compound & case & method & calculated electronic band gap [eV] & measured \\
\hline
rock-salt CaO & pressurized to 10 GPa & PBE0 & 6.4 & CaO (rocksalt, Fm-3m) at ambient pressure: band gap 6.9 eV \\